DFT results

Within DFT-r2SCAN, IrYSi (F-43m) is found to have a ρ of 8.30 g/cm3, an E_compound − E_competing phases of 547 meV/atom, a cohesion energy of 5.90 eV per atom and a D(E_F) of 1.25 per eV per atom.
Within r2SCAN+rVV10, SnInLiSe4 (I-4) is found to have a ρ of 4.83 g/cm3, an E_compound − E_competing phases of 25 meV/atom and a cohesion energy of 3.40 eV per atom.
Within DFT-r2SCAN, Dy2Ga2As (P63/mmc) is found to have a ρ of 8.11 g/cm3, an E_compound − E_competing phases of 26 meV/atom and a D(E_F) of 0.29 per eV per atom.
monazite-type BiPO4 (P21/c) was studied in DFT-r2SCAN, where its ρ equals 6.79 g/cm3 and its E_compound − E_competing phases equals -88 meV/atom. In experiments on BiPO4 (P21/m), the density is 6.323 g/cm³.
Ga3Si2P3 (R3m) was studied in DFT-r2SCAN, where its ρ equals 3.67 g/cm3 and its cohesion energy equals 3.88 eV per atom.
Ti4B4CN (R-3m) was studied in DFT-r2SCAN, where its ρ equals 4.77 g/cm3, its E_compound − E_competing phases equals 61 meV/atom, its cohesion energy equals 6.80 eV per atom and its D(E_F) equals 0.27 per eV per atom.
Within r2SCAN+rVV10, KLi2Cu3As2 (R-3m) is found to have a ρ of 4.28 g/cm3, an E_compound − E_competing phases of 47 meV/atom and a cohesion energy of 3.24 eV per atom.
LiNa2Sb (F-43m) was studied in DFT-PBE, where its ρ equals 3.10 g/cm3, its E_compound − E_competing phases equals 40 meV/atom and its cohesion energy equals 2.09 eV per atom.
Within DFT-r2SCAN, Heusler GaNbNi2 is found to have a ρ of 8.90 g/cm3, a cohesion energy of 5.00 eV per atom and a D(E_F) of 0.522 per eV per atom.
Within DFT-r2SCAN, NbTiB4 (Immm) is found to have a ρ of 5.73 g/cm3, an E_compound − E_competing phases of -4 meV/atom, a cohesion energy of 6.93 eV per atom and a D(E_F) of 0.24 per eV per atom.
VBeNa2F6 (Fm-3m) was studied in r2SCAN+U, where its ρ equals 3.37 g/cm3 and its E_compound − E_competing phases equals 144 meV/atom.
SnCsIBr2 (Pmc21) was studied in DFT-r2SCAN, where its ρ equals 4.21 g/cm3, its E_compound − E_competing phases equals 2 meV/atom and its cohesion energy equals 2.83 eV per atom.